| Compound | Symmetry | System | Functional | Remark | Result |
|---|---|---|---|---|---|
| InGaZnO4 (indium gallium zinc oxide) | P2/m | W_In-Li_Zn complex, Ga and Zn ordered in rows, charge +2, on the In site with 6 O at 2.15 to 2.21 Å, atom: O with 1 W at 1.84 Å, 1 Li at 2.22 Å and 2 In at 2.29 to 2.42 Å, 1.8 Å from the defect | r2SCAN ΔSCF | such values missed their lab check | O 1s BE shift referenced to the same crystallographic site in the pristine host 1.27 eV; O 1s BE shift referenced to the mean over O sites in the pristine host 1.03 eV; O 1s BE shift due to initial-state effects, relative to the same lattice site in the pristine bulk 1.49 eV; final-state relaxation contribution to the O 1s BE shift from the perfect-lattice value at the same site -0.22 eV |
| (101)-oriented α-cristobalite SiO2 with a single-silanol surface concentration of 4.9 × 10¹⁴ cm⁻² | - | O atom (in a molecule with no bond to the surface; bonded to C; accepting 2 H bonds from O) of intact adsorbed acetone, surface coverage 0.61 nm⁻² | HSE06 ΔSCF on r2SCAN+rVV10 geometries | not checked against measurements | core-level O 1s binding-energy shift (relative to O bonded to C in gaseous acetone) 0.60 eV |